Computed values

r²SCAN+rVV10 predicts that CaLaN2H in R3m, rhombohedral has a crystal density of 4.89 g/cm3, an energy above the convex hull of competing phases of 37 meV atom⁻¹ and a cohesive energy per atom of 4.86 eV per atom.
r²SCAN+rVV10 predicts that LiHg2GaSe4 in I-4, tetragonal has a calculated Eg of 1.02 eV.
r²SCAN+rVV10 gives indium oxychloride (InOCl) in Pmmn, orthorhombic (gap: own, wavelength: 2000, thickness: 500) a birefringence at a wavelength of 2000 nm of 0.110 and an Abbe coefficient of 22.2.
r2SCAN gives Na2PtCuH6 in Fm-3m, cubic a crystal density of 5.71 g/cm3, a cohesive energy per atom of 2.84 eV per atom and a DOS(EF) of 0.11 per eV per atom.
r2SCAN predicts that Cs2NaGaP2 in Ibam has a static dielectric constant of 11.1.
r²SCAN+rVV10 predicts that Cs2Ba(TeO3)2 in R-3m has an atomic volume of 22.9 Å3/atom.
r²SCAN+rVV10 gives PtO2 in R-3m an effective hole mass mh* along the direction of largest mass of 4.349 m₀, a separation ΔE between the top valence band and the next lower band at the hole band edge of 1.66 eV and an average in-plane hole effective mass of 4.35 m₀.
PBEsol, quasi-harmonic to first order gives AcPdSn in Imm2 an average linear thermal expansion coefficient at 300 K (PBEsol) of 14.8 ×10⁻⁶ K⁻¹, a PBEsol mean coefficient of linear thermal expansion (CLTE) between 300 and 1000 K of 15.2 ×10⁻⁶ K⁻¹, an average Grüneisen parameter at 300 K (PBEsol) of 1.93 and a PBEsol temperature derivative of pressure at constant volume at 300 K of 3.09 MPa/K.
r2SCAN predicts that Pb(NO3)F in Imm2, orthorhombic has an exfoliation energy (E_exf) of 25.6 meV/Å^2.
r²SCAN+rVV10 predicts that Cs2NiP in P-6m2, hexagonal has a majority-minus-minority spin polarisation of the current of 0.0 %, an rms electron velocity at the Fermi level of 5.22 10⁵ m/s, a lowest plasma frequency ωp along any direction of 0.60 eV, a resistivity × mean free path (ρλ) of 30.3 10⁻¹⁶ Ω m², a ρλ along the best axis of 10.4 10⁻¹⁶ Ω m² and a resistivity × electron MFP, worst axis of 712.3 10⁻¹⁶ Ω m².
DD-r²SCANH predicts that MgAl2Si2 in I-42d, tetragonal has a calculated Eg of 0.37 eV.
optB86b-vdW predicts that CaSb3O4I3 in Cm, monoclinic has an enthalpy of formation of -1.38 eV per atom.